indium gallium zinc oxide (InGaZnO₄) (#10), S on the O site, Ga and Zn ordered in rows, charge +3, spin 1/2, on the O site with 3 In and 1 Zn at a mean 2.12 Å, about C1 symmetry / HSE06 hybrid DFT (remark: this charge is never the stable one) / total net spin on gallium atoms 0.00 electrons / total net spin on indium atoms 0.01 electrons / total net spin on oxygen atoms 0.46 electrons / total net spin on sulfur atoms 0.48 electrons / total net spin on zinc atoms 0.04 electrons
wurtzite GaN, nitrogen–gallium divacancy (V_N–V_Ga), q = -1, S = 1/2, approximately C1 symmetry / PBEsol on HSE06 geometries / total net spin on gallium atoms 0.01 electrons / total net spin on nitrogen atoms 0.99 electrons